Task: estimate the HISS result for a regular Si-Si bond with added H and F near the interface of SiO2 on Si(001) (model 2) (d_int = 1.9 Å (in Si, from interface #1)) (remark: one site in one model; shallow levels aren't counted).
Answer: stable charge across the gap of Si 0.00 e